Simulation summary

r2SCAN+rVV10 run on LuSBr in Pmmn, No. 59, at T = 600 K finished: median speed of heat-carrying phonons along the lowest-κ direction = 0.73 km/s, median τ of heat-carrying phonons along the direction of lowest κ = 9.3 ps